Crystal; Space group; Functional; Remark; top zone-centre optical mode [cm^-1]
monoclinic Br2 Cl2 Nb1; Cm, #8; PET-OMat-S+D3(BJ) (machine-learned potential); without LO-TO splitting; 362